ZrAlSe in P4/nmm, on the lattice of ZrGaSe | HSE (remark: without LO-TO splitting) | highest phonon wavenumber at q = 0 (without LO–TO splitting): 393 cm⁻¹
monoclinic MgGa4O7 in C2/c | GFN1-xTB (tight binding) (remark: without LO-TO splitting) | highest phonon wavenumber at q = 0 (without LO–TO splitting): 645 cm⁻¹